DFT results

ZnWO4, (001) film, about 7 Å thick, with Se for the outermost O
functional: PBE
E_vac − E_CBM: 4.40 eV

monoclinic HfO₂ (space group P2₁/c), (001) face, 10.3-Å-thick slab
functional: PBEsol
E_vac − E_CBM: 3.31 eV
measured: HfO2 (phase not stated): electron affinity 2.7 eV

AgAuS (space group Cmcm), (100) surface, 8.9 Å film
functional: PBEsol
E_vac − E_CBM: 4.39 eV

La2FeO2S2 (space group C2/m), (010) surface, 3.9 Å film
functional: PBEsol
E_vac − E_CBM: 2.84 eV

Bi₂SbGaTe₆ (space group Cm), nanosheet, number of layers: 2
functional: rev-vdW-DF2
E_vac − E_CBM: 4.93 eV

ordered SnS₀.₅Se₀.₅ (space group R-3m), (11-20) face, 4.1-Å-thick slab
functional: HSE06
E_vac − E_CBM: 3.42 eV

InTe (space group R3m), nanosheet, layer count 1
functional: LDA
E_vac − E_CBM: 3.96 eV

Pb4SnSe5 (space group I4/mmm), (110) surface, 9.1 Å film
functional: PBEsol
E_vac − E_CBM: 3.82 eV

wurtzite GaAs, (11-20) face, 6.0-Å-thick slab
functional: WC
E_vac − E_CBM: 4.43 eV
measured: GaAs (F-43m): electron affinity 4.2 eV (before surface band bending, p-type)

Cs2BrCl (space group R-3m), (11-20) surface, 7.5 Å film
functional: PBE
E_vac − E_CBM: 1.48 eV

ordered ZnS₀.₅Se₀.₅ (space group R3m), (11-20) face, 7.8-Å-thick slab
functional: PBE
E_vac − E_CBM: 3.59 eV

Ca₂SbBr (space group P-6m2), (11-20) face, 7.9-Å-thick slab
functional: PBE+D3(BJ)
E_vac − E_CBM: 2.70 eV

Te₈Se (space group C2), (100) face, 3.7-Å-thick slab
functional: HSE06@PBE
E_vac − E_CBM: 3.71 eV

ordered InP₀.₅As₀.₅ (space group R3m), (11-20) face, 6.3-Å-thick slab
functional: PBEsol
E_vac − E_CBM: 4.61 eV

SrSnS3 (space group Pnma), (010) surface, 5.8 Å film
functional: PBEsol
E_vac − E_CBM: 4.56 eV

ordered InP₀.₄Sb₀.₆ (space group Imm2), (100) face, 4.4-Å-thick slab
functional: LDA
E_vac − E_CBM: 3.89 eV